amorphous Al2O3 with 7.2 OH per nm², ethanethiol adsorbed, 1.11 nm² cell by r2SCAN+rVV10 (remark: one patch of a glass that a learned potential made; the slab has a lower form) → shortest sulfur–aluminum distance, from the molecule to the surface 2.55 angstrom, Bader net charge of the adsorbate 0.02 e